Q: What does DFT (PBEsol) give for a MgHf₂Ir₃(110) slab [P4/mmm] (8.9 Å film)?
A: The surface energy is 1.97 J/m².

Q: What does EV93 give for a neutral In vacancy (site 2 of 3) in In3Al5PAs7 [Pm] (32-atom cell) (remark: doubtful: the moment doesn't fit the electron count, so bands are partly filled on this k-mesh)?
A: The net spin moment of the cell is 0.897 μB and the largest spin moment on one atom is 0.238 μB.